Computed values

According to PET-OMat-S (machine-learned potential), CaF6MgRb2 (space group #225) ([001] axis strained by +1%, remaining dimensions unchanged) has an energy relative to the unstrained cell of 0.487 meV/atom and a uniaxial stress, positive in tension of 0.977 GPa.

According to LDA, CaO6SrTiZr (space group #82) (+1% [100] uniaxial strain) has an energy relative to the unstrained cell of 0.826 meV/atom and a uniaxial stress, positive in tension of 2.177 GPa.

According to PET-MAD-S 1.6 (machine-learned potential), AgCsO (space group #139) ((001)-plane biaxial strain: +2%, cell clamped out of plane) has an energy relative to the unstrained cell of 3.578 meV/atom and a mean in-plane stress, positive in tension of 1.004 GPa.

According to EAM (force field), Fe3Co2Pt (space group P-3m1) (+3.38% shear strain between [11-20] and [0001]) has an energy relative to the unstrained cell of 2.824 meV/atom and a shear stress of 2.324 GPa.

According to MACE-MPA-0 (machine-learned potential), RuCo3Si8 (space group Cmmm) (-0.75% biaxial strain in the (001) plane) has an energy relative to the unstrained cell of 1.169 meV/atom and a mean in-plane stress, positive in tension of -1.881 GPa.

At the PBE level, Sr3Ru2SnO9 (space group Cmmm) (-1.5% biaxial strain in the (001) plane) (remark: doubtful) shows an energy relative to the unstrained cell of 7.137 meV/atom.

At the rSCAN level, strontium aluminum niobate (space group #123) (biaxial ε∥ = -3%, (100) plane) shows an energy relative to the unstrained cell of 29.60 meV/atom and a mean in-plane stress, positive in tension of -13.49 GPa.

At the MACE-MPA-0 (machine-learned potential) level, GeSiSn2 (space group #6) (-1% [001] uniaxial strain) shows an energy relative to the unstrained cell of 0.651 meV/atom and a uniaxial stress, positive in tension of -0.742 GPa.

According to EAM (force field), FeNi5 (space group #164) (-1.2% [0001] uniaxial strain) has an energy relative to the unstrained cell of 1.460 meV/atom and a uniaxial stress, positive in tension of -3.587 GPa.

At the PBE level, α-Si3N4 (space group P31c) (-2.4% biaxial strain in the (10-10) plane, other dimensions held) (remark: doubtful) shows an energy relative to the unstrained cell of 21.85 meV/atom.

At the LDA level, GeSi3 (space group #42) ((100)-plane biaxial strain: +2%, cell clamped out of plane) shows an energy relative to the unstrained cell of 10.05 meV/atom and a mean in-plane stress, positive in tension of 3.650 GPa.

At the PET-OMat-S (machine-learned potential) level, CoCu2 (space group #139) (shear strain of +1.2% between the [001] and [100] directions) shows an energy relative to the unstrained cell of 0.452 meV/atom and a shear stress of 1.050 GPa.

At the PET-OMat-S (machine-learned potential) level, a sheet of InS (+3% biaxial strain in its plane) shows an energy relative to the unstrained cell of 13.14 meV/atom and a mean in-plane stress, positive in tension of 1.971 N/m.

At the PET-OMat-S (machine-learned potential) level, GePt2Si (space group #26) ((001)-plane biaxial strain: +2%, cell clamped out of plane) shows an energy relative to the unstrained cell of 12.03 meV/atom and a mean in-plane stress, positive in tension of 5.609 GPa.

According to AM05, silicon carbide (space group #166) ([11-20] axis strained by +1.6%, remaining dimensions unchanged) has an energy relative to the unstrained cell of 3.985 meV/atom and a uniaxial stress, positive in tension of 7.087 GPa.

According to LDA, As4CsFe4Rb (space group #65) (biaxial ε∥ = -2.4%, (100) plane) (remark: doubtful: it includes the strain energy of another functional's geometry) has an energy relative to the unstrained cell of -12.70 meV/atom.

According to GFN1-xTB (tight binding), rock-salt AgBr (space group Fm-3m) (+1% biaxial strain in the (111) plane) has an energy relative to the unstrained cell of 0.433 meV/atom and a mean in-plane stress, positive in tension of 0.274 GPa.

At the PBE level, Ag3Se2Tl (space group #12) (biaxial ε∥ = -1.6%, (001) plane) shows an energy relative to the unstrained cell of 1.831 meV/atom and a mean in-plane stress, positive in tension of -0.746 GPa.

According to CHGNet 0.3.0 (machine-learned potential), baddeleyite-type TiO2 (space group P21/c) (+3% shear strain between [001] and [010]) has an energy relative to the unstrained cell of 0.809 meV/atom and a shear stress of 0.754 GPa.

According to PBEsol, MoO9W2 (space group #65) (biaxial ε∥ = +3%, (010) plane) (remark: doubtful) has an energy relative to the unstrained cell of 37.26 meV/atom.

According to PBE, Ni7PtSi8 (space group #8) (-3% [010] uniaxial strain) (remark: doubtful) has an energy relative to the unstrained cell of 2.755 meV/atom.

At the PET-OMat-S (machine-learned potential) level, Cr2ZrCN2 (space group I4mm) (-1.2% biaxial strain in the (001) plane) shows an energy relative to the unstrained cell of 3.862 meV/atom and a mean in-plane stress, positive in tension of -4.967 GPa.

According to MACE-MPA-0 (machine-learned potential), Hg2SSe (space group #156) (biaxial ε∥ = -1.2%, (0001) plane) has an energy relative to the unstrained cell of 1.899 meV/atom and a mean in-plane stress, positive in tension of -0.880 GPa.

According to SevenNet-l3i5 (machine-learned potential), Al3NiRu2 (space group #65) (biaxial ε∥ = -1.5%, (001) plane) has an energy relative to the unstrained cell of 5.161 meV/atom and a mean in-plane stress, positive in tension of -4.121 GPa.

At the PBE level, MoSi6W2 (space group #21) (-1% [001] uniaxial strain) shows an energy relative to the unstrained cell of 1.501 meV/atom and a uniaxial stress, positive in tension of -3.517 GPa.

According to PBE, AsMgNa (space group #129) (biaxial ε∥ = -1.2%, (001) plane) has an energy relative to the unstrained cell of 1.770 meV/atom and a mean in-plane stress, positive in tension of -0.907 GPa.

At the PBE level, InO4ScZn (space group #160) (biaxial ε∥ = -1%, (0001) plane) shows an energy relative to the unstrained cell of 2.771 meV/atom and a mean in-plane stress, positive in tension of -3.206 GPa.

At the LDA level, MoS2Se2Ti (space group #156) (+0.5% [11-20] uniaxial strain) shows an energy relative to the unstrained cell of 0.236 meV/atom and a uniaxial stress, positive in tension of 0.770 GPa.

According to PET-OMAD-S+D3(BJ) (machine-learned potential), As2BaZn2 (space group #62) (+1.5% [100] uniaxial strain) has an energy relative to the unstrained cell of 0.737 meV/atom and a uniaxial stress, positive in tension of 0.674 GPa.

At the CHGNet 0.3.0 (machine-learned potential) level, GaInN8Sc2Y4 (space group #8) (biaxial ε∥ = -3.6%, (001) plane) shows an energy relative to the unstrained cell of 27.29 meV/atom and a mean in-plane stress, positive in tension of -9.707 GPa.

According to r2SCAN, zinc-blende CdTe (space group F-43m) (-1.5% biaxial strain in the (001) plane) has an energy relative to the unstrained cell of 2.255 meV/atom and a mean in-plane stress, positive in tension of -0.614 GPa.

At the PET-OMAD-S (machine-learned potential) level, C15 ZrV2 (space group Fd-3m) (-2.4% biaxial strain in the (001) plane) shows an energy relative to the unstrained cell of 1.444 meV/atom and a mean in-plane stress, positive in tension of -1.326 GPa.